## Li₂CaZrCl₈ (lithium calcium zirconium chloride) (P-1, No. 2)
r²SCAN+rVV10 shifted to the HSE06 gap results
long-wavelength index of refraction: 1.76
optical permittivity ε_opt: 3.11
optical constant n at 589 nm: 1.80
long-wavelength Δn: 0.057
birefringence at a wavelength of 589 nm: 0.067
Abbe number: 29

## CsRb₂GeF₇ (P4/mbm, No. 127)
DFT-HSE06 results
computed lowest direct bandgap: 6.75 eV
bandgap calculated with spin–orbit coupling (SOC): 6.75 eV